Simulation summary

According to r²SCAN, Ni-site Au in NiPt₂Hf (space group P4/mmm, No. 123) (x_Au = 25%) has a DOS within ~0.4 eV of E_F of 0.463 states/eV per atom.

At the GGA-PBEsol level, a neutral Sr-on-Sc antisite in ZrScSr₂O₆ (space group P2₁/c, No. 14) (40-atom simulation cell, with respect to the elemental phases) shows a formation enthalpy of 5.85 eV.

At the BLYP level, Al-site Ga in AlPtRhHf (space group I4̄m2, No. 119) (substituted fraction x = 1/8) (remark: doubtful: it includes the strain energy of another functional's geometry) shows a ΔE_sub of 0.71 eV.

According to PET-OMat-S (machine-learned potential), Pt₄CoMn₄Fe (space group Amm2, No. 38) has an enthalpy of formation of -0.12 eV atom⁻¹.

At the r²SCAN level, P substituting for N (site 1 of 3) in W2Mo3N5 (space group P-6m2) (6.67% P) shows a cell length a of 2.894 Å, a c-axis lattice parameter of 14.54 Å, an avg. dopant–NN distance (6 neighbors) of 2.385 Å and a volumetric strain based on volume per atom of 3.485 %.

At the GGA-PBEsol level, a (001) film of LaCa₄Se₅ (approximately 15 Å thick, {100} in cubic notation) shows a DOS within ~0.2 eV of E_F of 0.163 states/eV per atom.

At the MEAM (force field) level, Ni₂FeMn (space group R3m, No. 160) shows a C44 of 47.86 GPa, a Poisson's ratio (Voigt–Reuss–Hill average) of 0.337, a polycrystalline longitudinal sound velocity of 5.516 km s⁻¹, a S-wave velocity of the polycrystalline material of 2.735 km s⁻¹ and a Debye temperature from elastic constants of 404.3 K.

At the LDA+SOC level, the NiCo₂Ta (0001) surface (space group R3̄m, No. 166) (slab thickness = 6.2 Å) shows a DOS within ~0.2 eV of E_F of 1.144 states/eV per atom, a largest local magnetic moment (spin contribution) of 0.681 μB and a maximum absolute local orbital moment of 0.028 μB.

At the GGA-PBEsol level, a (110) film of CoCaLiH₆ (~9 Å thick, outermost H replaced by Cl) shows a magnetic moment of 0.04 μ_B/atom.

At the r²SCAN level, 2H-NiBaO₃ shows a C44 of 6.18 GPa and a Poisson's ratio (Voigt–Reuss–Hill average) of 0.365.

According to HSE, the PdCs₂H₂ (0 0 1) surface (space group Pnnm, No. 58) (slab thickness = 16.3 Å) has a calculated min. direct gap of 2.355 eV.

At the r²SCAN level, InAlS2 (space group Ima2) shows a cell length a of 6.867 Å, a cell length b of 9.142 Å and a c-axis lattice parameter of 6.107 Å.

According to GGA-PBEsol, the hcp Au (112̄0) surface (space group P6₃/mmc, No. 194) (slab thickness = 8.6 Å) (remark: doubtful) has a DOS within ~0.2 eV of E_F of 0.212 states/eV per atom.

At the PET-OMAD-S (machine-learned potential) level, the Sn₃YLa₄ (1 0 0) surface (space group I4/mcm, No. 140) (slab thickness = 12.4 Å) shows a surface energy per unit area of 0.84 J/m^2.

At the WC level, Al-site P in rhombohedral AlLaO₃ (space group R3̄c, No. 167) (x_P = 12.5%) shows a calculated ε(lowest unoccupied) − ε(highest occupied) of 1.919 eV.

At the r2SCAN+rVV10 level, the neutral O vacancy (site 3 of 4) in ZrMgGe₂O₇ (space group C2, No. 5) (33-atom simulation cell, with respect to the elemental phases) shows a formation enthalpy of 3.21 eV.

At the GGA-PBEsol level, Al₃Ga₂InP₆ (space group R3, No. 146) shows an orientationally averaged effective hole mass (harmonic average) of 0.313 m_e.

At the HSE level, Sn-site Bi in SnGa₂CdAs₄ (space group I4̄2m, No. 121) (substituted fraction x = 1/5) (remark: doubtful: the moment doesn't fit the electron count, so bands are partly filled on this k-mesh) shows a calculated ε(lowest unoccupied) − ε(highest occupied) of 0.000 eV, a cell spin magnetic moment of 0.750 μB and a largest local magnetic moment (spin contribution) of 0.091 μB.

At the HSE level, the neutral Mo vacancy in RuMoNb₂ (space group P4/mmm, No. 123) (32-atom simulation cell, with respect to the elemental phases) (remark: doubtful: it includes the strain energy of another functional's geometry) shows a formation enthalpy of 2.74 eV.

According to HSE, B8P2As2BiSb3 (space group Pm) has a mixing energy relative to B₄PAsSb₂ and B₄PAsBi₂ in the R3m structure of 1.183 meV/atom.

At the r²SCAN level, quaternary Heusler CrFeCoGe (space group F-43m) shows a DOS within ~0.2 eV of E_F of 0.529 states/eV per atom, a mean Fermi speed of 1.813 10⁵ m/s, a spin polarisation in the vicinity of the Fermi level of 95.13 % and a largest local magnetic moment (spin contribution) of 2.098 μB.

According to DD-RSH-CAM, GaBiO₃ (space group P1̄, No. 2) has a calculated maximum gap around the Fermi energy of 5.255 eV and a calculated ε(lowest unoccupied) − ε(highest occupied) of 5.255 eV.

At the PET-MAD-S 1.6 (machine-learned potential) level, Pb₄Ag₃LiTe₄F₄ (space group I4̄2m, No. 121) shows a mean atomic volume of 22.6 Å³ per atom.

At the r²SCAN level, V substituting for Ti in ZrTiCu (space group P4/nmm) (1 in 8) shows a ΔE_sub of 0.57 eV.